| Crystal | Space group | Case | Functional | WF [eV] |
|---|---|---|---|---|
| (001) monoclinic RhPt$_8$Pd$_2$ surface | #12 | 17.8 Å film | r²SCAN+D3(BJ)-ATM | 5.04 |
| (11$\bar{2}$0) rhombohedral KRhSe$_2$ surface | #166 | 5.8 Å film | r2SCAN | 3.63 |